We ran r²SCAN on N on the O site in stishovite (silica) (1 in 16) and found that its substitutional energy is 4.70 eV.
We ran HSEsol on In2GaN3 in I-4m2 and found that its theoretical smallest direct gap is 0.844 eV.
When the (101̄0) surface of hexagonal Laves phase HfAl₂ (4.5 Å film) is calculated with PBEsol, the DOS near E_F (about ±0.2 eV) is 0.811 states/eV per atom.
When the (112̄0) surface of sodium yttrium fluoride (NaYF₄) in R3̄m (7.9 Å film) is calculated with rev-vdW-DF2, the E_vac − E_VBM is 7.91 eV.